1. [Zn(C₃H₄N₂)₃(H₂O)₃]²⁺(aq), octahedral, singlet, ligand bound by 3 ring N, protonated at ring N ×3; ligand, in any protonation state: imidazole: B3LYP-D4/C-PCM with no outer waters bond distance between the zinc centre and the N donor in the ligand ring 2.088 Å, Zn–O distance to the aqua ligand 2.252 Å